DFT results

We ran r²SCAN+rVV10 on hexafluoroacetylacetone (enol) adsorbed on Si(111), with one CH3 on each top Si atom (coverage 0.87 per nm², intact) and found that its min. nonbonded d(F···H), F in adsorbate, H in surface is 2.63 Å.